DFT results

Crystal & Theory & Ga-P bond length to the leaving ligand in the reactant [Å] & Total Mayer-Wiberg bond order to the leaving ligand & Inverse compliance constant of the breaking bond [N/m] & Bader fragment charge of the leaving ligand before dissociation [e] & Electronic dissociation energy with fragments kept at their geometries in the reactant [kJ mol⁻¹] \\
\hline
gas-phase reaction GaH3(PH3) → GaH3 + PH3 & PBE0-D3(BJ) & 2.522 & 0.59 & 51 & 0.13 & 76 \\